formula  case  functional  remark  oxygen-17 quadrupolar coupling C_Q [MHz]
amorphous InGaZnO₄ (a-InGaZnO₄)  O atom (bonded to 1 In and 2 Ga; 2.93 Å from the defect) at an O vacancy holding two H (charge +2; as one H on metal and a hydroxyl; the missing O was bonded to 3 In; nearest metals In at 2.0 Å, In at 2.1 Å, In at 2.3 Å, Zn at 3.1 Å and In at 3.2 Å)  HSE06 on r²SCAN geometries  such values missed their lab check; a learned potential made the glass  5.98